Calculated properties

* TiN(111) bearing a full monolayer of O on the next N sites, one third of them capped with H, vs. amorphous SiO2 at 4.1 OH/nm², initial uptake of trichloro(cyclopentadienyl)hafnium with no inhibitor, precursor gas at 10 Pa: transition-state theory on r2SCAN+rVV10 (no better than guessing on published processes) (remark: this method missed its lab check on sticking probabilities; first steps on ideal surfaces, not a film's selectivity; one patch of a glass that a learned potential made; the slab has a lower form; this approach missed its lab check on selectivity; uptake on SiO2 may be too low; uptake on oxidised TiN may be too low) log10 of the uptake rate on oxidised TiN over that on SiO2 (150 °C) -3.4, log10 of the uptake rate on oxidised TiN over that on SiO2 (250 °C) -2.7, log10 of the uptake rate on oxidised TiN over that on SiO2 (350 °C) -2.2